DFT results

Within DFT (LDA), GaAlO3 (11-20) (space group R3c, rhombohedral) (4.9 Å film) is found to have a mean nearest-neighbor separation of 1.821 angstrom, a slab thickness d between the centres of the outermost atoms of 4.201 angstrom and a min. internuclear distance of 1.743 angstrom.